Task: estimate the HSE06+D3(BJ) result for a sheet of Ti2PSe2 (R-3m) (3 layers).
Answer: electronic density of states near the Fermi level (within about 0.2 eV) 0.325 states/eV per atom

Task: estimate the r2SCAN meta-GGA result for CsRbZn$_{2}$P$_{2}$ (P$\bar{3}$m1).
Answer: cell volume per atom 27 Å3/atom